Calculated properties

With r²SCAN, we obtain for Fe5Ni6Ge [Immm] a modulus of elasticity in shear of 79.1 GPa, a Young's modulus of elasticity of 208 GPa, a Poisson's ratio of 0.31, a crystallographic density D_x of 8.59 g/cm3, a bulk modulus of 181 GPa and a universal anisotropic index of 1.1. Calculations on orthorhombic La2O2(CO3) (lanthanum oxycarbonate) [Cmcm] with r²SCAN yield a modulus of elasticity in shear of 44.6 GPa, a Young's modulus of elasticity of 118 GPa, a Poisson's ratio of 0.33, a crystallographic density D_x of 5.33 g/cm3, a bulk modulus of 113 GPa and a universal anisotropic index of 0.71. With r²SCAN, we obtain for Zr2MnNi3 [P63/mmc] a modulus of elasticity in shear of 70.4 GPa, a Young's modulus of elasticity of 183 GPa, a Poisson's ratio of 0.30, a crystallographic density D_x of 7.94 g/cm3, a bulk modulus of 153 GPa and a universal anisotropic index of 0.50. With r²SCAN, we obtain for orthorhombic Mo2Cr [Cmcm] a modulus of elasticity in shear of 118 GPa, a Young's modulus of elasticity of 299 GPa, a Poisson's ratio of 0.26, a crystallographic density D_x of 9.32 g/cm3, a bulk modulus of 210 GPa and a universal anisotropic index of 0.37.